Formula	System	Method	Remark	Most-stable-site segregation energy, bulk RuAl same-site reference, negative when bound [eV]
Co-on-Ru substitutional defect at a CsCl-type RuAl Σ5 (310)[001] symmetric tilt CSL boundary	segregant areal density 1.18 nm^-2	RPBE	not checked against measurements; the functionals disagree on the sign	0.14